DFT results

Crystal, Case, Functional, Remark, Result
bare Cu(111), "reaction Ru(EtCp)2 → Ru(EtCp)* + EtCp* (Ru(EtCp)2 = bis(ethylcyclopentadienyl)ruthenium) at a full inhibitor layer of 1,2,4-triazole (bound by triazole → C2H2N3* + ½ H2; 5.4 per nm²), 1.48 nm² cell", r2SCAN+rVV10, "not checked against measurements; a lower path may exist; from a constrained structure, not a true saddle; the inhibitors move aside, over an unknown barrier", transition-state energy relative to the separated reactants 4.95 eV; activation barrier from the adsorbed state 5.71 eV
clean ruthenium (0001) surface, "reaction Hf(NMe2)4 → C8H23HfN4* + H* (by C-H scission; Hf(NMe2)4 = tetrakis(dimethylamido)hafnium) at a full inhibitor layer of phenol (bound by phenol → C6H5O* + ½ H2; 2.5 per nm²), less one molecule per cell,, surface cell area 1.57 nm²", rev-vdW-DF2//r2SCAN+rVV10, not checked against measurements; an unconfirmed saddle, "transition-state energy relative to the separated reactants -0.31 eV; activation barrier from the adsorbed state 0.60 eV; ΔETS = ETS(with inhibitor) − ETS(without inhibitor), best site on each surface 2.52 eV"